First-principles data

[HSE06] ZnSiSb2 [Pna2_1, orthorhombic]: calculated smallest direct gap = 1.028 eV
[PBEsol] Ni2P [I4/mcm, tetragonal], pressure: 8 GPa: density of states within about 0.2 eV of the Fermi level = 0.683 states/eV per atom
[PBEsol] Ca2PdSn [P4/mmm, tetragonal] (remark: doubtful): density of states within about 0.2 eV of the Fermi level = 0.346 states/eV per atom, mean Fermi velocity = 7.639 10⁵ m/s
[PBEsol] TaIrPtAl [R3m, rhombohedral], fixed TaIrCoAl cell: mean distance to the nearest neighbour = 2.630 Å, mean distance from the Pt site to its 8 nearest neighbours = 2.633 Å
[r2SCAN] Nb3Al3Si2C4 [P-3m1, trigonal]: formation energy = -0.20 eV per atom
[PBEsol] BaScAl [P4/nmm, tetragonal], fixed BaScSn cell: density of states within about 0.2 eV of the Fermi level = 0.828 states/eV per atom
[PBEsol] GeO2 [C2/m, monoclinic] (remark: without LO-TO splitting): highest zone-center phonon = 811 cm⁻¹; vs experiment: GeO2 (rutile, P42/mnm): highest zone-centre phonon 870 cm⁻¹ (B2g Raman)
[HSE06] chalcopyrite CdSiP2, pressure: 0.5 GPa: calculated smallest direct gap = 2.018 eV; vs experiment: CdSiP2 (I-42d) at ambient pressure: smallest direct gap 2.65 eV (298 K)
[PBEsol] NiBiSe [Pmn2_1, orthorhombic]: bulk modulus = 96 GPa
[HSE06] La2Ge2Se [R-3m, rhombohedral] (remark: without LO-TO splitting): highest zone-center phonon = 179 cm⁻¹
[HSE06] AgCuZnSiTe4 [I-4, tetragonal]: calculated band gap = 1.00 eV
[PBEsol] B2PAs [I-42d], -1.5% uniaxial strain along [110]: lowest optical phonon at the zone centre (negative if imaginary) = 212.7 cm⁻¹
[r2SCAN+rVV10] FePtCoNi5 [P4/mmm, tetragonal]: magnetic moment = 1.14 μB per atom
[PET-OMAD-S (machine-learned potential)] TaCuAl2 [P4/mmm, tetragonal] (remark: without LO-TO splitting): highest zone-center phonon = 363 cm⁻¹
[r2SCAN] CdAs2 [I4_122, tetragonal], under uniaxial strain of -0.8% in the [001] direction: volume = 25.4 Å³ per atom
[r2SCAN] Ge5SSe3Te [R3m], +0.5% biaxial strain in the (0001) plane (remark: without LO-TO splitting): highest zone-center phonon = 250 cm⁻¹